Simulation summary

We ran r2SCAN on yttrium at the (10-12)[1-210] symmetric tilt grain boundary in hcp ruthenium (substitutional at the most open Ru site, one solute per 0.69 nm²) (remark: this method missed its lab check) and found that its solute segregation energy, referenced to a substitutional site in bulk Ru (negative values favour segregation) is -1.51 eV.